Computed values

HSE06 on r2SCAN+rVV10 geometries gives Al,Nb-codoped polar orthorhombic HfO2 (Pca2₁) with 6.25% Al and 6.25% Nb on the cation sites (polar-phase (001) in-plane lattice, ε∥ = +2%, this phase in its lowest-energy epitaxial orientation, single quasirandom Hf28Al2Nb2O64 supercell) (remark: not checked against measurements) an excess energy over the monoclinic thin film of 75.3 meV per formula unit.